Simulation summary

WHgO₄ (space group #63) by GGA-PBEsol (remark: doubtful: two programs disagree under PBEsol) => relative energy E_rel (reference: I41/a structure) -26.84 meV atom⁻¹